First-principles data

When WPd4 in I4/m is calculated with DFT (PBEsol), the elastic constant C44 is 132.7 GPa, the Poisson's ratio (Hill average) is 0.328, the longitudinal speed of sound in a polycrystal is 5.171 km/s, the transverse speed of sound in a polycrystal is 2.619 km/s and the elastic Debye temperature is 358.2 K.

We ran MACE-MPA-0+D3(BJ) (machine-learned potential) on PbLaPSe in R3m and found that its elastic constant C44 is 34.18 GPa, its Poisson's ratio (Hill average) is 0.280, its longitudinal speed of sound in a polycrystal is 3.518 km/s, its transverse speed of sound in a polycrystal is 1.946 km/s and its elastic Debye temperature is 212.4 K.

We ran PET-MAD-S 1.6 (machine-learned potential) on Y3Pd2Al7 in R-3m and found that its elastic constant C44 is 63.81 GPa, its Poisson's ratio (Hill average) is 0.212, its longitudinal speed of sound in a polycrystal is 5.842 km/s, its transverse speed of sound in a polycrystal is 3.533 km/s and its elastic Debye temperature is 437.2 K.

When tetragonal Ni2TaZrSi4 in P4mm, no. 99 is calculated with PET-OMat-S (machine-learned potential), the elastic constant C44 is 118.5 GPa, the Poisson's ratio (Hill average) is 0.258, the longitudinal speed of sound in a polycrystal is 6.145 km/s, the transverse speed of sound in a polycrystal is 3.511 km/s and the elastic Debye temperature is 476.4 K.

When trigonal Al6ScBSb8 in P3m1, no. 156 is calculated with SevenNet-l3i5 (machine-learned potential), the elastic constant C44 is 10.73 GPa, the Poisson's ratio (Hill average) is 0.368, the longitudinal speed of sound in a polycrystal is 4.057 km/s, the transverse speed of sound in a polycrystal is 1.855 km/s and the elastic Debye temperature is 202.2 K.

We ran N12 on Heusler SnNi2Lu in Fm-3m, no. 225 and found that its elastic constant C44 is 45.01 GPa, its Poisson's ratio (Hill average) is 0.338, its longitudinal speed of sound in a polycrystal is 4.168 km/s, its transverse speed of sound in a polycrystal is 2.062 km/s and its elastic Debye temperature is 274.0 K.

When rhombohedral Mn3V4 in R-3m, no. 166 is calculated with MACE-MPA-0 (machine-learned potential), the elastic constant C44 is 110.2 GPa, the Poisson's ratio (Hill average) is 0.314, the longitudinal speed of sound in a polycrystal is 6.702 km/s, the transverse speed of sound in a polycrystal is 3.492 km/s and the elastic Debye temperature is 505.9 K.

We ran MACE-MPA-0 (machine-learned potential) on tetragonal BeHg2Te3 in I4/mmm, no. 139 and found that its elastic constant C44 is 9.23 GPa, its Poisson's ratio (Hill average) is 0.341, its longitudinal speed of sound in a polycrystal is 2.372 km/s, its transverse speed of sound in a polycrystal is 1.165 km/s and its elastic Debye temperature is 130.3 K.